DFT results

Compound	Space group	Functional	Formation energy [eV atom⁻¹]
tetratin triphosphide	R-3m	rev-vdW-DF2	-0.08
Na3IrNi2O6	C2/m	PBE+U	-1.52